First-principles data

| Compound | Space group | Theory | Result |
|---|---|---|---|
| CrNbVO6 | P-421m | r2SCAN+U | density 5.12 g/cm³; energy above competing phases 12 meV/atom |
| Ca2(BO3)F | Pnma | DFT (r2SCAN) | density 2.93 g/cm³; energy above competing phases -2 meV/atom; cohesive energy 6.21 eV/atom |
| Fe2GaIrO6 | R3 | r2SCAN+U | density 7.61 g/cm³ |
| Ba3RuP3 | P1 | DFT (r2SCAN) | density 5.12 g/cm³; energy above competing phases 127 meV/atom; cohesive energy 4.30 eV/atom; states at Fermi level 0.11 per eV per atom |
| NaFe4Sb12 | R3 | DFT (r2SCAN) | density 6.50 g/cm³; energy above competing phases 270 meV/atom; cohesive energy 2.74 eV/atom; states at Fermi level 0.64 per eV per atom |
| ZrCo3Ge3 | R-3m | DFT (r2SCAN) | density 8.37 g/cm³; energy above competing phases 115 meV/atom; cohesive energy 4.75 eV/atom; states at Fermi level 0.47 per eV per atom |
| Mn2WO7 | P21/c | r2SCAN+U+rVV10 | density 6.68 g/cm³; energy above competing phases 39 meV/atom |
| Fe9(OH)27·5H2O | P1 | r2SCAN+U+rVV10 | density 2.86 g/cm³; energy above competing phases 45 meV/atom |